DFT results

[PBEsol] ZnIn2S4 (ZIS) (Aem2): energy of formation = -0.64 eV/atom